Calculated properties

- half-Heusler MgCuBi: r2SCAN+rVV10 smallest principal value of ħω_p 3.32 eV, solar absorptance α$_{s}$ (flat surface) 50 %, plasmonic FOM (−Re ε/Im ε) at 250 nm 0.74, E$_{p}$,mid/E$_{p}$,max of the three principal plasma energies 1